1. orthorhombic O3Sr (Aea2, no. 41), shear strain of +1.5% between the [100] and [010] directions: r²SCAN+D4 lowest zone-center optical phonon frequency (negative if imaginary) 63.38 cm^-1, direction-averaged optical dielectric constant 2.869, n_avg (long-wavelength limit, mean over directions) 1.694
2. rhombohedral CuNiSn4 (R-3m, no. 166): HSE06 hybrid DFT lowest zone-center optical phonon frequency (negative if imaginary) 65.66 cm^-1
3. cubic Ag3Li (Pm-3m, no. 221), constrained to the PtAg3 lattice: GGA-PBEsol lowest zone-center optical phonon frequency (negative if imaginary) 111.0 cm^-1
4. Cs2GeCl5Br (I4mm): r2SCAN meta-GGA lowest zone-center optical phonon frequency (negative if imaginary) 48.90 cm^-1